First-principles data

At the PBE level, SnSi2O6 (space group C222) shows a conduction-band effective mass of 0.64 m_0.
At the LDA level, MgGeO2 (space group Cmc21) (+1.5% uniaxial strain along [010], other dimensions held) shows a conduction-band effective mass of 0.40 m_0.
According to rev-vdW-DF2, ordered Mo0.75W0.25S2 (space group Imm2) (remark: doubtful) has a conduction-band effective mass of 0.60 m_0.
According to PBE+D3(BJ), TaVSe5 (space group Pm) (remark: doubtful: the gap is so narrow that the bands may be inverted) has a conduction-band effective mass of 1.53 m_0.
According to r2SCAN, PbCO4 (space group I41md) (remark: doubtful: the gap is so narrow that the bands may be inverted) has a conduction-band effective mass of 0.35 m_0.
At the PBEsol level, Cs2ZnSeSO6 (space group R-3m) (-0.5% biaxial strain parallel to (0001)) shows a conduction-band effective mass of 0.56 m_0.
At the LDA level, xanthoconite (silver thioarsenite) (under uniaxial strain of -1% in the [001] direction) shows a conduction-band effective mass of 0.46 m_0.
At the WC level, Mg3ZnS3Se (space group Pmm2) (-1% biaxial strain parallel to (001)) shows a conduction-band effective mass of 0.21 m_0.
At the GFN1-xTB (tight binding) level, a sheet of MoSSe (-1.5% uniaxial strain in its plane, at right angles to a shortest lattice vector) shows a conduction-band effective mass of 0.58 m_0.
According to PBE, NaLiMn2O4 (space group P2) (under uniaxial strain of -3% in the [001] direction) (remark: doubtful: the k-points may have missed a band edge, or a crossing of bands) has a conduction-band effective mass of 1.74 m_0.
At the MS2 level, HfSnO4 (space group I4_1/a) shows a conduction-band effective mass of 0.37 m_0.
At the GLLB-SC level, carbon dioxide (space group P3_221) (under 10 GPa pressure) shows a conduction-band effective mass of 1.22 m_0.
At the PBEsol level, Li7TaO6 (space group R3) (+1.5% biaxial strain in the (0001) plane) (remark: doubtful: the differences between the cells may be largely numerical noise or rounding) shows a conduction-band effective mass of 2.42 m_0.
At the AM05 level, In3Ga2AlN6 (space group Cm) shows a conduction-band effective mass of 0.09 m_0.
According to LDA, GeSi2O6 (space group C2) has a conduction-band effective mass of 0.55 m_0.
According to LDA, AgSbCl4 (space group P3m1) has a conduction-band effective mass of 2.12 m_0.
According to GLLB-SC, Mg3ZnSi4As8 (space group P1) has a conduction-band effective mass of 0.19 m_0.
At the LDA level, Sn2Pb2SSe3 (space group Pm) shows a conduction-band effective mass of 0.18 m_0.
According to PBE+D3(BJ), H4ScNF4 (space group I4/mcm) (under 6 GPa pressure) (remark: doubtful) has a conduction-band effective mass of 3.16 m_0.
According to PBEsol, ScBi2AlO6 (space group P-6m2) has a conduction-band effective mass of 0.29 m_0.
According to LDA, InGa3Al2N6 (space group Cm) (-3% biaxial strain in the (001) plane) has a conduction-band effective mass of 0.23 m_0.
At the revPBE level, aluminum niobate (space group P-4m2) (remark: doubtful) shows a conduction-band effective mass of 0.73 m_0.
At the PBEsol level, Li5AgO2S (space group P4/mmm) (under uniaxial strain of -0.75% in the [100] direction) (remark: doubtful) shows a conduction-band effective mass of 0.76 m_0.
According to revTPSS, a sheet of SnYSbTe4 has a conduction-band effective mass of 0.23 m_0.
According to revPBE, AgCuBr2 (space group R3m) (+2.25% uniaxial strain along [0001], other dimensions held) has a conduction-band effective mass of 0.21 m_0.
According to rev-vdW-DF2, ZrPtS4 (space group P2/m) has a conduction-band effective mass of 0.41 m_0.
In the lab, SiC (alpha, wurtzite, P63mc) shows an electron mass of 0.6 m_e (300 K). At the GFN1-xTB (tight binding) level, 8H-silicon carbide shows a conduction-band effective mass of 0.54 m_0.
At the PBE level, In2GaAlO6 (space group Cm) shows a conduction-band effective mass of 0.22 m_0.
According to PBE+D3(BJ), ordered In0.6Al0.4P (space group R3m) has a conduction-band effective mass of 0.10 m_0.
At the mBJ level, Ge2ZrSiO6 (space group Pmm2) (on the lattice of Ge2ZrTiO6) shows a conduction-band effective mass of 0.49 m_0.
At the r2SCAN level, PbAl2SnO6 (space group I-42m) shows a conduction-band effective mass of 0.68 m_0.
At the PBEsol level, KCrAs2O7 (space group C2) (-4.5% biaxial strain in the (001) plane, other dimensions held) shows a conduction-band effective mass of 0.68 m_0.